Calculated properties

| Crystal | Space group | Functional | Energy below which phonons contribute half of the electrical resistivity at 77 K [meV] |
|---|---|---|---|
| NaPt3B | P6/mmm, hexagonal | r2SCAN meta-GGA | 10 |
| Sc3Cu3GeSi2 | P-62m, hexagonal | r2SCAN meta-GGA | 15 |
| Cu3AsSe4 | P-43m, cubic | r2SCAN meta-GGA | 9.0 |
| Ca3AuIn3Ge2 | P-62m, hexagonal | PBEsol + spin-orbit coupling | 12 |
| C15 LaIr2 | - | r2SCAN meta-GGA | 9.5 |
| Sc4ZrN5 | Immm, orthorhombic | r2SCAN meta-GGA | 25 |
| Sc3Ge2S | Immm | r2SCAN meta-GGA | 14 |
| La2IrIn8 | P4/mmm, tetragonal | r2SCAN meta-GGA | 9.3 |
| B2 ScZn | - | r2SCAN meta-GGA | 11 |
| ScZr2 | Cmcm, orthorhombic | r2SCAN meta-GGA | 15 |
| CaIn | I4/mmm | r2SCAN meta-GGA | 9.1 |
| CaRhSn2 | Cmcm, orthorhombic | r2SCAN meta-GGA | 11 |
| Co3Al9Si | P6_3/mmc, hexagonal | r2SCAN meta-GGA | 22 |
| CaPd2Si2 | I4/mmm, tetragonal | r2SCAN meta-GGA | 12 |
| DyZn12 | I4/mmm, tetragonal | r2SCAN meta-GGA | 10 |
| HfNb15 | Pm-3m | PBEsol + spin-orbit coupling | 13 |
| ScCu2 | I4/mmm, tetragonal | r2SCAN meta-GGA | 13 |
| Hf5Ge3 | P63/mcm | PBEsol + spin-orbit coupling | 12 |
| Ni2Ga2Al | P-3m1, trigonal | r2SCAN meta-GGA | 20 |
| LaAu3In4 | P4/mmm, tetragonal | r2SCAN meta-GGA | 6.8 |
| Pt2SnSi2 | P6_3/mmc, hexagonal | PBEsol + spin-orbit coupling | 9.5 |
| orthorhombic Ag3Sn | - | r2SCAN meta-GGA | 8.7 |
| Heusler ScAu2In | - | r2SCAN meta-GGA | 5.0 |
| Zr10Ga6N | P-31m, trigonal | r2SCAN meta-GGA | 10 |